Calculated properties

transition-state theory on r2SCAN+rVV10 run on bare W(110), reaction Mo(NtBu)2(NMe2)2 → Mo(NtBu)2(NMe2)* + NMe2* (Mo(NtBu)2(NMe2)2 = bis(tert-butylimido)bis(dimethylamido)molybdenum) at a full inhibitor layer of acetylacetone (enol) (bound by Hacac → C5H7O2* + ½ H2; 2.7 per nm²), less one molecule per cell,, 1.48 nm² cell, gas at 10 Pa (remark: not checked against measurements; a product has no bond to the surface, and might desorb; its electronic state is in doubt; with estimated vibrations) finished: log10 of the reverse rate constant in s⁻¹ at 250 °C = 6.9
r2SCAN+rVV10 run on c-HfO2 (111) slab in vacuum (Fm-3m, 5 cation layers), at +1.5% biaxial strain, bare, held to its symmetry (remark: not checked against measurements; keeps its phase only while its symmetry is held) finished: γ_surf (mean of both faces, relative to the equally strained crystal) = 1.48 J m⁻², excess energy over the strain-free bulk monoclinic polymorph (P21/c) = 637.3 meV per cation, energy relative to the most stable structure found for this film = 82 meV per cation, magnitude of the vacuum-level step across the film = 0.00 eV